Computed values

Crystal, Space group, Case, Functional, V/N [Å^3/atom]
SnSi5C6, P3m1, "biaxial ε_∥ = +1.5%, (10-10) plane", PET-MAD-S 1.6 (machine-learned potential), 11.6